Simulation summary

With DFT (r2SCAN), we obtain for MoAs2S in C2/m a S quadrupolar coupling magnitude of 7.33 MHz and a highest-frequency S NQR line of 3.67 MHz.

With r2SCAN+U, we obtain for SrCoCmO4 in I4mm a n(O 2p) per atom summed over filled states of 5.0 and a VBM-referenced center of mass of the occupied O 2p partial DOS of -2.51 eV.

With DFT (r2SCAN), we obtain for Sn4Pd3 in C2/m, monoclinic a stiffness matrix element C46 of 5.6 GPa.

With DFT (r2SCAN), we obtain for Hf3Sc in Pmmn, orthorhombic a reflectivity at 450 nm of 53 %, a reflectivity at 550 nm of 57 %, a reflectivity at 633 nm of 49 % and a reflectivity at 650 nm of 48 %.